Formula  Space group  Functional  Compression modulus [GPa]
Sn2GeSi  P-4m2  LDA  59
VFeP  P63/mmc  GGA-PBEsol  257
Pb2MgSnS4  P2/m  PET-OMAD-S (machine-learned potential)  59
Cd4HgSe2Te3  Imm2  PET-OMat-S (machine-learned potential)  38
Ca6HfSe8  Fm-3m  MACE-MPA-0 (machine-learned potential)  42
LiZnNO4  I-4  SevenNet-l3i5+D3(BJ) (machine-learned potential)  74
Ca4AgZn  P4/mmm  GGA-PBEsol  28
RbCdP  P4/nmm  GGA-PBEsol  29